First-principles data

DD-PBE0 run on V_O defect in amorphous In-Ga oxide, In/Ga = 3/1, no. of sampled sites that can trap electrons: 28, Fermi level position: CBM (remark: a learned potential made the glass; not checked against measurements) finished: proportion of sites with equilibrium charge state 0 = 39 %